| Compound | Space group | System | Method | Cleavage energy [J m-2] |
|---|---|---|---|---|
| monoclinic InBr₃ | C2/m | 2D form, 2 monolayers | BEEF-vdW | 0.15 |